Computed values

* barium aluminum tantalum oxide Ba2AlTaO6 in Fm-3m, at 2 GPa: r²SCAN lowest Γ-point phonon frequency excluding acoustic modes (imaginary reported as negative) 143.2 cm⁻¹, ⟨ε∞⟩ 4.319, long-wavelength refractive index n∞ averaged over polarisation directions 2.078, birefringence Δn (ne − no) 0.000